{"formula": "Ti7O6N3", "sg": "P-6", "case": "no spin", "xc": "PBE", "mean atomic volume [Å³ per atom]": 9.7}